First-principles data

| Crystal | Symmetry | System | Method | Remark | Reciprocal of the direction-averaged inverse hole effective mass [m_e] |
|---|---|---|---|---|---|
| O5TiW | Pmc21 | - | r2SCAN | doubtful | 1.830 |
| C6H4ClN3 | P-1 | under 1.5 GPa pressure | rVV10 | doubtful | 3.627 |
| rhombohedral KNbO3 | R3m | biaxial ε_∥ = -1.5%, (11-20) plane | HSE06 | doubtful | 1.467 |
| C4H6 | C2/m | - | r2SCAN+D3(BJ) | doubtful | 1.319 |